Calculated properties

PET-OMat-S (machine-learned potential) gives InAlAs2 (space group P4/mmm) an elastic stiffness c44 of 19.17 GPa, an isotropic Poisson ratio (VRH) of 0.317, a polycrystalline longitudinal elastic wave velocity vl of 4.382 km/s, a transverse elastic wave velocity in the polycrystal of 2.268 km/s and a Debye temperature from elastic wave velocities of 272.6 K.
GGA-PBEsol predicts that YGaAlN₃ (space group Imm2, #44) has an effective mass of electrons of 0.18 m0.
LAK gives GePb₄C (space group P3m1, #156) a formation enthalpy of 0.52 eV atom⁻¹.
HSE06@PBE predicts that NaLiMg₂F₆ (space group Amm2, #38) (+2% biaxial strain in (100), no Poisson relaxation) has a computed electronic band gap of 9.15 eV.
GGA-PBE predicts that MnCuV2O7 (space group C2) has a cell volume per atom of 12.8 Å³ per atom.
DFT-LDA predicts that silver aluminum ditelluride (space group I-42d, #122) (+3% [100] uniaxial strain) has an E_strained − E_unstrained of 2.878 meV/atom and an axial stress under uniaxial loading (tensile positive) of 1.095 GPa.
CHGNet 0.3.0+D3(BJ) (machine-learned potential) gives strontium nitride chloride (space group R-3m, #166) (-2% biaxial strain parallel to (0001)) a lowest Γ-point phonon frequency excluding acoustic modes (imaginary reported as negative) of 75.31 1/cm.
PBE+D3(BJ) predicts that ordered WS₀.₅Se₁.₅ (space group P3m1, #156) (+1.5% biaxial strain in (0001), no Poisson relaxation) has a lowest Γ-point phonon frequency excluding acoustic modes (imaginary reported as negative) of 24.80 1/cm.
r²SCAN gives HfZr₂GeO₈ (space group Amm2, #38) a formation enthalpy of -3.19 eV atom⁻¹.
DFT-LDA gives NaBiTi2O6 (space group P4mm) (remark: doubtful: it includes the strain energy of another functional's geometry) a relative energy E_rel (reference: C2/m structure) of -74.18 meV/atom.
GGA-PBEsol gives hafnium(IV) selenide (space group Fm-3m, #225) a formation enthalpy of -0.96 eV atom⁻¹.
PBE+D3(BJ) predicts that ReSTe (space group P-6m2, #187) (at 2 gigapascals) has an electronic DOS in a window of about ±0.2 eV centered on the Fermi energy of 0.848 states/eV per atom.